At the r2SCAN+D3(BJ)-ATM level, a two-dimensional crystal of monoclinic CaOCl [No. 12] (layer count 3) shows a harmonic mean of the directional hole effective masses of 1.755 m0.
According to r2SCAN, monoclinic Cs$_{2}$Sr$_{4}$BiSbO$_{10}$ [No. 12] (remark: doubtful) has a harmonic mean of the directional hole effective masses of 2.837 m0.
According to r2SCAN, monoclinic FrSeO$_{2}$F [No. 11] (remark: doubtful: the cell isn't fully relaxed) has a harmonic mean of the directional hole effective masses of 3.682 m0.
According to PBEsol, tetragonal BaPbCr$_{2}$O$_{8}$ [No. 82] has a harmonic mean of the directional hole effective masses of 1.727 m0 and an energy relative to the composition-weighted average of BaCrO$_{4}$ and PbCrO$_{4}$ in their I41/a forms of 8.311 meV per atom.
At the r2SCAN level, monoclinic La$_{3}$GaAl$_{4}$O$_{12}$ [No. 8] (remark: doubtful) shows a harmonic mean of the directional hole effective masses of 1.411 m0.
According to TM, tetragonal K$_{2}$CuBrCl$_{6}$ [No. 139] (remark: doubtful) has a harmonic mean of the directional hole effective masses of 0.398 m0.
According to PBEsol, orthorhombic Cd$_{3}$Zn$_{2}$S$_{2}$Te$_{3}$ [No. 44] has a harmonic mean of the directional hole effective masses of 0.199 m0, an isotropic shear modulus μ (Hill approximation) of 18.09 GPa, an aggregate Young's modulus Y (VRH) of 48.66 GPa, a VRH Poisson's ratio of 0.345 and a longitudinal wave speed c$_{L}$ in a polycrystal of 3.720 km/s.
According to r2SCAN, La2YIn3Se4S2 [P-1] has a harmonic mean of the directional hole effective masses of 0.353 m0 and an energy relative to the composition-weighted average of La$_{2}$YIn$_{3}$S$_{6}$ and La$_{2}$YIn$_{3}$Se$_{6}$ in their C2/m forms of -2.330 meV per atom.